Calculated properties

## monoclinic CoFeSb4 in P2/m, neutral Co antisite on the Fe site (CoFe), supercell size: 24 atoms, reference: pure elements
MACE-MPA-0 (machine-learned potential) results
defect formation enthalpy ΔH_f: -0.37 eV

## trigonal NbHg2F6 in P-31m, neutral Hg vacancy (VHg), supercell size: 27 atoms, reference: pure elements
DFT (r2SCAN) results
remark: doubtful
defect formation enthalpy ΔH_f: 0.37 eV

## Y4CNSe2 in P2/m, neutral N vacancy, 32-atom cell, from the pure elements
hybrid DFT (HSE06) results
remark: doubtful: it includes the strain energy of another functional's geometry
defect formation enthalpy ΔH_f: 3.74 eV

## monoclinic Ga6PAs4Sb in Cm, neutral As antisite on the Ga site (AsGa) (site 6 of 6), supercell size: 36 atoms, reference: pure elements
DFT (LDA) results
defect formation enthalpy ΔH_f: 1.93 eV